First-principles data

Compound & System & Functional & Isotropic part of the nitrogen-14 hyperfine tensor [MHz] & ¹⁴N anisotropic hyperfine constant b (A∥ = a + 2b) [MHz] & ¹⁴N quadrupole coupling constant e²qQ/h [MHz] & Voronoi spin population of the atom [electrons] \\
\hline
beta-trisilicon tetranitride & $\mathrm{C_{N}}$ center, charge 0, spin 1/2, on the N site with 3 Si at a mean 1.73 Å, about C3h symmetry, nucleus: N with 3 Si at 1.74 Å, 2.84 Å from the atom with the most spin, mean of 2 alike & PBEsol on HSE06 geometries & 5.91 & 4.12 & -1.68 & 0.078 \\